Simulation summary

[GGA-PBEsol] α-cristobalite SiO2(101) with 4.9 single silanols per nm², band of the bend of OH bonded to Si (mixed with the Si-O stretch of OH bonded to Si; motion of the slab's own bonds; one mode per cell) at the reacting site before the step O-H* + SiH2I2 → O-SiH2I* + HI, 1.6 nm² cell (remark: such values missed their lab check in r2SCAN+rVV10): harmonic vibrational frequency = 991 cm^-1
[GGA-PBEsol] bare Ru(0001), band of the antisymmetric deformation of CH3 bonded to three Ru (2 modes per cell) at the reacting site after the step AlMe2(OiPr) → AlMe(OiPr)* + Me*, 1.0 nm² cell (remark: such values missed their lab check in r2SCAN+rVV10; the product may have lower forms): harmonic freq. (intensity-weighted avg.) = 1215 cm^-1
[HSE06-D3(BJ)] β-Si₃N₄(101̄0) surface terminated with 4.5 NH₂ and 4.5 NH per nm², band of the antisymmetric Si-N stretch of NH bonded to two Si (one mode per cell) at the reacting site after the step N-H* + SiMe3(NMe2) → N-SiMe3* + HNMe2, 1.3 nm² cell (remark: such values missed their lab check in r2SCAN+rVV10; the product may have lower forms): harmonic vibrational frequency = 967 cm^-1
[r2SCAN+rVV10] a-InGaZnO₄ (6.9 OH/nm²), loss peak (mostly the bend of OH bonded to Hf and In) in the infrared difference spectrum (after less before, reacting groups only, field normal to the surface, 20 cm-1 line width) of the step O-HfCl3* + H2O → O-HfCl2(OH)* + HCl (earlier: HfCl4 binds at O-H and loses Cl as HCl), 1.2 nm² cell (remark: such values missed their lab check in r2SCAN+rVV10; one small patch, and a learned potential made the glass; other bonds also changed, which the equation doesn't show; the product may have lower forms): harmonic vibrational frequency = 1218 cm^-1
[r²SCAN] gallium nitride, Sc-Si pair (ScGa–SiGa), charge +1, C1 symmetry, local vibrational mode: the highest of 7, mainly a stretch of N-Si: harmonic frequency = 813 cm^-1, ω_harm (defect ²⁸Si → ³⁰Si) = 808 cm^-1, harmonic vibrational frequency with one ¹⁴N atom 1.75 Å from the defect's Si replaced by ¹⁵N = 795 cm^-1
[HSE06-D3(BJ)] AlN(101̄0) slab with a single H adsorbed on every top-layer N and a single NH₂ on every top-layer Al, band of the bend of NH bonded to Al and Hf (mixed with the Al-N stretch of NH2 bonded to Al; the lower in wavenumber of 2 such; one mode per cell) at the reacting site after the step N-H* + HfCl4 → N-HfCl3* + HCl, 0.9 nm² cell (remark: the product may have lower forms): harmonic vibrational frequency = 767 cm^-1
[rev-vdW-DF2] bare Ir(111), band of the C-H stretch of CH3 bonded to C (the lower in wavenumber of 2 such; one mode per cell) at the reacting site after the step Pt(MeCp)Me3 → Pt(MeCp)Me2* + Me*, 1.0 nm² cell (remark: such values missed their lab check in r2SCAN+rVV10; other bonds also changed, which the equation doesn't show; the product may have lower forms): harmonic vibrational frequency = 2742 cm^-1